* tetragonal Sn2CuO3 in No. 129: PBEsol density of states within about 0.4 eV of the Fermi level 0.212 states/eV per atom
* tetragonal Hf3Ti5N8 in No. 99: LDA density of states within about 0.4 eV of the Fermi level 0.404 states/eV per atom